{"compound": "NbSi2 (niobium disilicide)", "space_group": "#180", "system": "vacancy-assisted Ca migration, on the Si sublattice, in a pair with one Si vacancy", "method": "PBEsol on r2SCAN geometries", "remark": "not checked against measurements; activation energies built on it missed their lab check", "Em along [001] [eV]": 1.94, "upper limit on the migration energy for diffusion in all three dimensions [eV]": 2.25, "E_saddle,max (solute hops) − E_min (solute–vacancy pair) [eV]": 1.81}
{"compound": "gaseous Sn(tBu)(NMe2)2", "system": "name: (tert-butyl)bis(dimethylamido)tin", "method": "binary-encounter-Bethe (BEB) theory on G0W0 levels//ωB97X-D3(BJ)", "remark": "not checked against measurements", "8 eV total electron ionisation (EI) cross-section [Å²]": 0.252, "10 eV total electron ionisation (EI) cross-section [Å²]": 1.35, "12 eV total electron ionisation (EI) cross-section [Å²]": 2.81, "15 eV total electron ionisation (EI) cross-section [Å²]": 6.29, "20 eV total electron ionisation (EI) cross-section [Å²]": 14.1, "30 eV total electron ionisation (EI) cross-section [Å²]": 25.0}
{"compound": "atomic Au on a single HfSe2 sheet (1T polytype, isolated adatom)", "method": "r2SCAN+rVV10", "remark": "may depend on the cell and k-mesh", "minimum adatom–Se distance at the TS of the lowest-barrier hop [Å]": 2.39, "Δz from the clean surface's topmost atom, at the saddle point of the hop with the lowest activation energy [Å]": 0.77, "Bader charge at the saddle point of the lowest-barrier hop [e]": -0.06, "magnitude of the Hirshfeld atomic spin population N↑ − N↓ of the adatom at the easiest hop's saddle point [μ_B]": 0.00}
{"compound": "V_O–H complex, with one H inside the vacancy, in a-InGaSnZnO (In:Ga:Sn:Zn = 2:1:1:2)", "method": "HSE06 (relaxed in HSE06)", "remark": "a learned potential made the glass; not checked against measurements", "site-to-site standard deviation of the lowest H hopping barrier, metal-to-metal hops, q = +1 [eV]": 0.60}
{"compound": "free-standing (001) slab of monoclinic (P21/c) HfO2 with 6 cation layers", "system": "2×1 lateral cell (53 Å²), no adsorbates, 2 substitutional Lu at Hf sites and 1 V_O, dopants in the subsurface cation layer", "method": "PBEsol on r2SCAN+rVV10 geometries", "remark": "the same calculation in r2SCAN+rVV10 missed its lab check; includes a move of the O vacancy to the surface", "E_seg of Lu from mid-film, negative = favorable [eV per Lu]": -0.473}
{"compound": "AuAl2", "space_group": "Fm-3m", "system": "Be migration by the vacancy mechanism, on Al's site, paired with a vacancy of Al, rich limits set by the pure elements or spontaneous vacancies, ignoring other compounds", "method": "RPBE on r2SCAN geometries", "remark": "the same calculation in r2SCAN missed its lab check; diffusion in real samples may be far faster", "activation energy of diffusion with equilibrium vacancies, Au-rich [eV]": 1.83, "activation energy of diffusion with equilibrium vacancies, Al-rich [eV]": 2.46}
{"compound": "amorphous phase of In-Ga-Zn-O with 4:1:1 cation stoichiometry", "system": "In atom (with a share of the trapped electrons; neighbours O at 2.05, 2.12 and 2.18 Å; nearest metal In at 2.81 Å; 3.8 Å from the defect) at interstitial H (charge -1; as a hydroxyl; nearest metals In at 2.6 Å, In at 2.6 Å, In at 2.7 Å, Ga at 3.1 Å and In at 3.1 Å)", "method": "r²SCAN", "remark": "a learned potential made the glass; metals trap two of the electrons, and in HSE06 such forms are almost never as stable as charge +1; includes a lasting rearrangement of the glass", "number of s electrons gained within the atom's sphere on introducing the defect": 0.10}
{"compound": "Mo2N(001) slab (β phase, Mo/N termination) with Mo(NH3)P adsorbed", "method": "r2SCAN+rVV10//rev-vdW-DF2", "remark": "the same calculation in rev-vdW-DF2 missed its lab check", "formation energy relative to Mo(s), NH3(g), PH3(g) and H2(g) [eV]": -2.12}
{"compound": "CoSi2 (cobalt disilicide)", "space_group": "#225", "system": "V_Si–He complex, V_Si-trapped He, 7 Si/6 Co coordination, V_Si formation counted, referenced to He(g) and pure Si", "method": "RPBE on rescaled r2SCAN geometries", "remark": "not checked against measurements; a site further from the vacancy may bind it more", "solution energy without ZPE correction [eV]": 4.05, "zero-point-corrected dissolution energy (zero-point term from r²SCAN) [eV]": 4.18}
{"compound": "α-cristobalite SiO2(101) slab bearing 4.9 single silanols (≡Si-OH) per square nanometer of surface", "system": "band of the bend of SH bonded to Mo (one mode per cell) at the reacting site after the step O-MoOCl3* + H2S → O-MoOCl2(SH)* + HCl (earlier: MoOCl4 binds at O-H and loses Cl as HCl), 1.6 nm² surface cell", "method": "r2SCAN+rVV10", "remark": "not checked against measurements; the product may have lower forms; less sure, as it couples to atoms that were held", "IR intensity per cell with the field normal to the surface [km/mol]": 1.9}
{"compound": "InAs (indium arsenide)", "space_group": "#216", "system": "fully relaxed (110)[1-10] shear deformation", "method": "r²SCAN", "separation of the indium–arsenic neighbours most extended by the load when sheared to 0% strain [Å]": 2.646, "separation of the indium–arsenic neighbours most extended by the load when sheared to 1.4% strain [Å]": 2.646, "separation of the indium–arsenic neighbours most extended by the load when sheared to 3.5% strain [Å]": 2.646, "separation of the indium–arsenic neighbours most extended by the load when sheared to 7% strain [Å]": 2.647, "separation of the indium–arsenic neighbours most extended by the load when sheared to 10.5% strain [Å]": 2.650, "separation of the indium–arsenic neighbours most extended by the load when sheared to 14% strain [Å]": 2.653}
{"compound": "amorphous Si3N4 slab bearing 4.3 NH2 and 4.3 NH per square nanometer of surface", "system": "etch step (*N)SiF3 + H2O(g) → *NH + SiF3(OH)(g) (H2O breaking the last Si-N back bond; once the site has reacted with 2 HF), Si site with initial Si-F bond lengths of 1.58, 1.58 and 1.58 Å and Si-N of 1.67 Å, cleavage of the 1.67 Å bond, 1.16 nm² surface cell", "method": "r2SCAN+rVV10", "remark": "one patch of a glass that a learned potential made; one site of one small amorphous model; the surface is metastable, as it has a lower form", "ZPE correction to the activation energy from the adsorbed state [eV]": -0.08, "ΔE_ZPE of the transition state vs. separated reactants [eV]": 0.00, "ΔZPE_ads (before reaction) [eV]": 0.08}
{"compound": "RuSi", "space_group": "Pm-3m", "system": "interstitial Al", "method": "RPBE on r2SCAN geometries", "remark": "not checked against measurements; it pushes an atom of Si off its site", "solution energy of Al relative to bulk Al [eV]": 5.26}
{"compound": "polar Pca2₁ phase of ZrO2 with 6.25 cat.% Sn", "system": "lattice-matched to the polar phase's (001) plane under -2% biaxial strain, own minimum-energy orientation, cation disorder from a single Zr30Sn2O64 SQS", "method": "HSE06 on r2SCAN+rVV10 geometries", "remark": "not checked against measurements", "energy referenced to the polar Pca21 film [meV per formula unit]": -19.6}
{"compound": "La interstitial in a-Si4O5N2", "system": "total charge +1, EF halfway between the band edges, sample mean over cells with the metal at each cell's lowest-energy site", "method": "PBEsol on r2SCAN geometries", "remark": "not checked against measurements; a learned potential made the glass", "solution energy relative to bulk La [eV]": -2.46, "incorporation energy relative to an isolated La atom [eV]": -7.21}
{"compound": "amorphous phase of In-Ga-Zn-O with 5:1:3 cation stoichiometry", "system": "Ga atom (bonded to 4 O; 2.94 Å from the defect) at interstitial H (charge -1; as H on metal; nearest metals In at 1.8 Å, In at 1.9 Å, Zn at 2.8 Å, Ga at 2.9 Å and Zn at 3.2 Å)", "method": "HSE06 on r2SCAN geometries", "remark": "such values missed their lab check; a learned potential made the glass; usually not the lowest form at this charge", "⁷¹Ga NMR quadrupolar coupling parameter C_Q [MHz]": -11.0}
{"compound": "gaseous Ga(vinyl)3", "system": "name: trivinylgallium", "method": "G0W0@ωB97X-D3(BJ)//ωB97X-D3(BJ)", "ionization energy of occupied level 1, counted from the highest, degenerate levels grouped [eV]": 10.0}
{"compound": "the reaction Si2H6* + F* → SiH3SiH2* + HF* on Si-terminated tetragonal WSi2(112) precovered with 14.5 F per nm²", "system": "1.24 nm² cell", "method": "RPBE//rev-vdW-DF2", "remark": "the surface itself rearranges; the layer rearranges into a lower form than its reference; the layer has a lower arrangement that the search missed; the layer rearranges into a higher form than its reference, and a lower one may exist; may include a further rebuilding of the surface", "energy barrier measured from the isolated adsorbed reactants [eV]": 2.72}
{"compound": "Ir(CH2CHCH2)(CO)3* on Ir(100)", "method": "rev-vdW-DF2", "shortest bond between an Ir atom of the adsorbate and an Ir atom of the surface [Å]": 2.74, "shortest interfacial C–Ir bond, adsorbate C to surface Ir [Å]": 2.00, "r_max(C–C), adsorbate-internal bonds [Å]": 1.49, "max. Ir-C bond length (adsorbate) [Å]": 2.17, "max. C-O bond length (adsorbate) [Å]": 1.18}
{"compound": "anatase-phase TiO2 in which 1 Mg and 2 Sb replace Ti atoms in a cell of 16 formula units", "system": "lowest-energy configuration found, relaxed to zero stress, space group C2, parent anatase axes with a ≤ b, single domain at 0 K and constant strain", "method": "GGA-PBEsol", "remark": "the same calculation in r2SCAN+rVV10 missed its lab check", "⟨εs⟩": 41.5, "static dielectric tensor component εaa": 50.5, "zero-frequency dielectric constant for E ∥ b": 50.5, "zero-frequency relative permittivity for E ∥ c": 23.4}
{"compound": "SiO2-covered 4H-SiC(11-20)", "system": "O atom (bonded to 2 Si at 1.64 to 1.65 Å with an angle of 139°; 2.1 Å from the defect's centre; 1.1 Å into the amorphous SiO2 from the interface) at a Si vacancy (charge -2; 0.7 Å into the 4H-SiC from the interface) in a stack", "method": "HSE", "remark": "one small model of the interface; atoms move off their sites; not converged with the cell's size", "q_IAO(O) in the ground state [e]": -0.90}
{"compound": "thermal ALD of Ni on Ni(111) from Ni(tmeda)Cl2, then HCHO", "system": "doses: 10 Pa for 2 s then 100 Pa for 10 s, with 5 s purges, tmeda: tetramethylethylenediamine", "method": "a mean-field microkinetic model on optB88-vdW//rev-vdW-DF2 (worse than guessing on published processes)", "remark": "this model missed its lab check; the model has no sink for the precursor's carbon, so any that stays limits growth; no growth of Ni; that may be false, as this functional puts deposition too far uphill", "net Ni growth per cycle at 100 °C [atoms/nm²]": 0.00, "net Ni growth per cycle at 200 °C [atoms/nm²]": 0.090}
{"compound": "a-InGaO (In:Ga = 1:1)", "system": "In atom (bonded to 6 O at 2.08 to 2.38 Å), undefected host, quenched structure no. 8", "method": "HSE06 on r2SCAN geometries", "remark": "such values missed their lab check, which had only other elements; a learned potential made the glass", "¹¹⁵In NQCC (C_Q) [MHz]": 297}
{"compound": "initially bare Nb(110), after adsorbing 9.8 I per nm²", "system": "reaction 1/2 I2(g) → I(surface), 0.92 nm² cell", "method": "RPBE//r2SCAN+rVV10", "remark": "r2SCAN+rVV10 missed its lab check; a rebuilt layer, which a real surface needn't reach", "average reaction energy from zero to this coverage [eV]": -1.36, "ΔEr averaged over the coverage interval starting at 6.5 nm⁻² and ending at this coverage [eV]": 0.05}